Within vdW-DF2, Sr2ScNbO6 (P4/mbm) (remark: doubtful: it includes the strain energy of another functional's geometry) is found to have an energy per atom referenced to the I4/m atomic arrangement of 53.53 meV/atom.